r2SCAN gives Sr$_3$GdRhO$_6$ in R$\bar{3}$c a formation energy of -2.8 eV/atom.

DD-RSH-CAM, as a correction to r²SCAN gives the (110) surface of BeCdGe2P4 in I-4 (remark: from the mean of two faces 0.4 eV apart) an ionisation energy by DD-RSH-CAM of 5.63 eV and an electron affinity by DD-RSH-CAM of 3.89 eV.